VCrMo2C2N2 (P-3m1) was studied in r2SCAN meta-GGA, where its average DOS within approximately ±0.4 eV of the Fermi level equals 0.387 states/eV per atom.

Within GGA-PBEsol, CaLa2ZrO6 (R3) is found to have a m_e* of 0.98 mₑ.

A two-dimensional crystal of CdI2 was studied in DFT-LDA, where its mean 2D Young's modulus equals 28.18 N/m.

Within PET-OMAD-S (machine-learned potential), In6N5As (P31m) is found to have a V/N of 17.2 Å^3/atom.